DFT results

According to r2SCAN + SOC, YGeSbO5 (Pbca) has a valence spin splitting of 0.00 meV, a valence spin splitting coefficient α of 0.00 eV Å, a conduction spin splitting of 0.00 meV and a conduction spin splitting coefficient α of 0.00 eV Å.
At the r2SCAN + SOC level, KYSiS<sub>4</sub> (P2<sub>1</sub>) shows a valence spin splitting of 2 meV and a conduction spin splitting of 1 meV.